DFT results

| compound | system | method | remark | net spin magnetization summed over all Al sites [electrons] | net spin magnetization summed over all H sites [electrons] | net spin magnetization summed over all O sites [electrons] |
|---|---|---|---|---|---|---|
| alpha-Al2O3 | defect pair of hydrogen in an interstitial position and the oxygen self-interstitial, charge 0, spin 1/2, about C1 symmetry | HSE06 | this charge is never the stable one | -0.02 | 0.01 | 1.01 |